| crystal | space group | case | functional | remark | magnetic moment [μB per atom] |
|---|---|---|---|---|---|
| orthorhombic MnFePdPt | Pmm2 | same cell size and shape as MnFePdNi | WC | - | 1.62 |
| Ca3TiCAs2 | P-6m2 | - | DFT-PBE | not the ground state | 0.17 |
| monoclinic CdMnS2 | Cm | under uniaxial strain of -2.4% in the [010] direction | DFT (LDA) | - | 0.00 |
| monoclinic RuCo5 | P2/m | under uniaxial strain of -0.5% in the [010] direction | revPBE | - | 1.43 |